| Crystal | Symmetry | Case | Theory | Remark | Result |
|---|---|---|---|---|---|
| LiF (100) | - | reaction Li* + F* + 2 THF(g) → Li vacancy + LiF(THF)2(g) at a top Li atom (originally bonded to 5 F), 1.18 nm^2 surface supercell | r²SCAN+rVV10 | not checked against measurements | energy change of the overall reaction per etched atom 2.51 eV |
| clean silicon (001) 2×1 surface under an equibiaxial in-plane strain of +1.5% | - | neutral Te atom on Si's site, periodic surface cell, 2.44 nm² | rev-vdW-DF2//r²SCAN+rVV10 | r2SCAN+rVV10 missed its lab check; includes a rearrangement of the surface; its electronic state is in doubt; may include the trapping of the dopant's carrier | surface-layer segregation energy, referenced to the ninth layer, negative if favourable -3.04 eV; ΔE(9→4) under a dimer row, negative when favorable -1.33 eV |
| Cu(CH3C(CH2)CH3) adsorbed on Al/Cu-terminated θ-CuAl2(101) | - | - | rev-vdW-DF2 | this method missed its lab check | energy of formation from Cu(s), CH$_4$(g) and H$_2$(g) 2.65 eV |
| In-Ga-O in the amorphous phase (In:Ga at. ratio 2:1) | - | In atom (bonded to 5 O and 1 H; to 6 O without the defect; 2.23 Å from the defect) at an O vacancy holding one H (charge -1; as H on metal; the missing O was bonded to 4 In; nearest metals In at 2.0 Å, In at 2.2 Å, In at 2.4 Å, In at 2.6 Å and Ga at 3.4 Å) | LAK on r²SCAN geometries | such values missed their lab check, which had only other elements; a learned potential made the glass; it may ionize in a larger cell; metals trap two of the electrons, and in HSE06 such forms are almost never as stable as charge +1; includes a lasting rearrangement of the glass | QCC C_Q for In-115 -326 MHz |
| Ni2Al3 | P-3m1 | K on Al's site, the lowest of the inequivalent sites | RPBE on r²SCAN geometries | not checked against measurements | solution energy of K relative to bulk K and bulk Al 5.18 eV |
| the aqueous cleavage of the Zr-O bond of Zr(OH)3-OZr(OH)3 (a cluster model of ZrO2) by F⁻ | - | 1 further explicit water, etchant at 1 mol/L, a path on which the metal first binds the new group | r²SCAN-D4/SMD//B3LYP-D4 | this method missed its lab check; the change with temperature is unreliable; the metal has fewer neighbors than in many solids, so may react far more easily than its film; the metal may hold too few waters; with so few waters the barrier may be far off; ωB97M-V's barriers on metals are below measured ones; forms with a further bridge, which can be much lower, were left out | lg(k/s⁻¹) per bond from Eyring theory at 80 °C and c(etchant) = 1 mol/L 4.0 |
| cubic CaF$_2$ | - | Rh-on-Ca substitution | hybrid DFT (HSE06) | less sure for a partly filled d or f shell; the host's gap may be too narrow | (-1/-2) level relative to the valence band maximum 8.26 eV; (-1/-2) level's depth below the conduction band minimum 1.19 eV; (-2/-3) level relative to the valence band maximum 8.65 eV; (-2/-3) level's depth below the conduction band minimum 0.79 eV |
| O interstitial near the amorphous ZrO$_2$/amorphous Al$_2$O$_3$ interface | - | 2.6 Å deep in a-Al$_2$O$_3$ from interface 2, 2 Al + 1 O bonded in charge state +2, 3 Al bonded in charge state -2, E$_F$ = VBM of amorphous ZrO$_2$, O$_2$-molecule chemical potential | hybrid DFT (HSE06) | one site in one model; the defect moves or rebonds away from this site; not converged with the cell's size; its depth differs with its charge; not checked against measurements | ΔE$_f$, charge state -2 5.11 eV |
| Si0.5Ge0.5(100)-(2×1), with one H on each dimer atom | - | Si atom (in C4H12NSi; bonded to 2 H and N, and to Si of the surface) of the adsorbed product of the step Si-H* + SiH2(NEt2)2 → Si-SiH2(NEt2)* + HNEt2, coverage 0.82 per nm² | r²SCAN+rVV10 | one random arrangement of the alloy; the product may have lower forms | Si-H bond distance 1.49 Å; Si-N bond distance 1.71 Å; d(Si–Si) to the surface 2.36 Å; vertical distance above the highest heavy atom of the adsorbate-free surface 2.1 Å |
| bilayer of GaSe-type Ga2SSe (S-Ga-Ga-Se from the bottom) on GaS in AbbA CaaC stacking | - | stacking written from the bottom layer up, anion sites capitalized, lattice mismatch fully accommodated by strain | rev-vdW-DF2 | not checked against measurements | electrostatic potential difference (vacuum above minus vacuum below) 263.7 mV; rigid-layer shear (C) mode frequency 15.6 cm⁻¹; rigid-layer breathing mode frequency 28.6 cm⁻¹ |
| clean CoO(100) surface | - | reaction CoCl2(PMe3)* + PMe3(g) → CoCl2(PMe3)2* at a top Co atom (originally bonded to 5 O), 1.42 nm^2 surface supercell | RPBE//r²SCAN+rVV10 | not checked against measurements; includes a rearrangement of the surface | ligand uptake energy (negative = exothermic) 0.11 eV |
| amorphous SiO$_2$ film on amorphous InGaZnO$_4$ | - | O atom (bonded to 2 Ga at 1.83 Å with an angle of 139°; 2.9 Å from the defect's centre; 3.0 Å into the amorphous InGaZnO4 from the interface) at an O vacancy with 2 N in place of 2 O beside it (charge 0; 1.0 Å into the amorphous InGaZnO4 from the interface) in a stack | r²SCAN ΔSCF on HSE06 geometries | atoms' shifts narrowly missed their lab check; one small model of the interface; includes a wider rearrangement of the stack | ΔBE (O 1s, same atom, with defect minus without) -0.41 eV |